TaSe₂, freestanding sheet, parallel-stacked bilayer, Se on top of Se
functional: DFT (LDA)
density of states within about 0.2 eV of the Fermi energy: 0.579 states/eV per atom

Co2AsTe2, sheet, two layers, parallel, Te over Co
functional: r²SCAN+D3(BJ)
density of states within about 0.2 eV of the Fermi energy: 0.458 states/eV per atom
interlayer binding energy Eb of the two sheets: 0.452 J/m²

HfBiTe, sheet, two layers, turned 180°, Te over Bi
functional: DFT (LDA)
density of states within about 0.2 eV of the Fermi energy: 0.458 states/eV per atom
interlayer binding energy Eb of the two sheets: 0.180 J/m²

Ni₂AsSe₂, freestanding sheet, two monolayers stacked with a 180° twist, selenium above selenium
functional: MVS
density of states within about 0.2 eV of the Fermi energy: 0.480 states/eV per atom